First-principles data

Q: What does HSE06 give for Tl3TaSe4 (space group I-43m)?
A: The theoretical band gap Eg is 2.91 eV.